Calculated properties

At the DFT-PBEsol level, rhombohedral BaAl₂TiO₆ (R3̄) shows an enthalpy of formation of -3.08 eV atom⁻¹. According to DFT-PBEsol, orthorhombic InGa₂Sb₂P (Cmc2₁) has an enthalpy of formation of -0.13 eV atom⁻¹. At the LAK level, monoclinic HgTl₂PbBr₄ (C2/m) (remark: doubtful: it includes the strain energy of another functional's geometry) shows an enthalpy of formation of -1.10 eV atom⁻¹. Experiment gives CaHfO3 (Pnma) a formation enthalpy of -433 kcal/mol (298 K). At the DFT (r2SCAN) level, rhombohedral CaHfO₃ (R3̄) shows an enthalpy of formation of -3.62 eV atom⁻¹. At the SOGGA level, hexagonal Hf₂OS (P6₃/mmc) shows an enthalpy of formation of -1.88 eV atom⁻¹. At the DFT (r2SCAN) level, Ga2TaNbO8 (Cmmm) shows an enthalpy of formation of -2.59 eV atom⁻¹. At the DFT-PBEsol level, monoclinic Pt₃TeS₂Se₃ (Cm) (remark: doubtful: it includes the strain energy of another functional's geometry) shows an enthalpy of formation of -0.37 eV atom⁻¹. At the DFT-PBEsol level, Rb4K4SeS3 (Pm) shows an enthalpy of formation of -1.07 eV atom⁻¹. At the PET-MAD-S 1.6 (machine-learned potential) level, monoclinic Ba₂PbSiSe₆ (C2) shows an enthalpy of formation of -1.16 eV atom⁻¹. According to PET-OMAD-S (machine-learned potential), rhombohedral Ga₅AsSb₄ (R3m) has an enthalpy of formation of -0.14 eV atom⁻¹. According to DFT (LDA), cubic LaScZn₂ (Fm3̄m) has an enthalpy of formation of -0.26 eV atom⁻¹. At the DFT (r2SCAN) level, tetragonal TiMoGe (I4/mmm) shows an enthalpy of formation of -0.46 eV atom⁻¹. According to r2SCAN+D4, La2TeSeO6F2 (P1) (remark: doubtful: it includes the strain energy of another functional's geometry) has an enthalpy of formation of -2.62 eV atom⁻¹. At the r2SCAN+rVV10 level, Zn2InNO2 (Cmc21) (remark: doubtful: it includes the strain energy of another functional's geometry) shows an enthalpy of formation of -1.16 eV atom⁻¹. According to DFT-PBEsol, RbKCsRhH6 (P3m1) has an enthalpy of formation of -0.33 eV atom⁻¹. According to BEEF-vdW, tetragonal Y₂TiNbGe₂ (P4̄m2) (remark: doubtful: it includes the strain energy of another functional's geometry) has an enthalpy of formation of -0.66 eV atom⁻¹. In experiments on SiS2 (Ibam), the formation enthalpy is -250.6 kJ/mol (298 K). According to r2SCAN+D3(BJ), orthorhombic SiS₂ has an enthalpy of formation of -0.83 eV atom⁻¹. At the DFT (LDA) level, orthorhombic Sc₄Bi₂AsTe (Cmmm) (remark: doubtful: it includes the strain energy of another functional's geometry) shows an enthalpy of formation of -1.06 eV atom⁻¹. According to PET-OMat-S (machine-learned potential), tetragonal Sc₈In (I4/mmm) has an enthalpy of formation of -0.09 eV atom⁻¹. At the hybrid DFT (HSE06) level, tetragonal Mg₂AgGaS₄ (I4̄2m) shows an enthalpy of formation of -1.09 eV atom⁻¹. At the hybrid DFT (HSE06) level, Au2HPS4 (P1) shows an enthalpy of formation of -0.18 eV atom⁻¹. According to DFT (r2SCAN), NiBiIn4 (P4/mmm) has an enthalpy of formation of -0.06 eV atom⁻¹. At the DFT-PBEsol level, orthorhombic Ti₃MoRu₂ (Cmmm) shows an enthalpy of formation of -0.53 eV atom⁻¹. At the DFT (LDA) level, tetragonal YB₂ (I4/mmm) shows an enthalpy of formation of 0.39 eV atom⁻¹.